DFT results

| Formula | Space group | System | Theory | Largest spin moment on one atom [μB] |
|---|---|---|---|---|
| GdTaO4 | P2/c, No. 13 | -2% biaxial strain parallel to (001) | rev-vdW-DF2+U | 6.841 |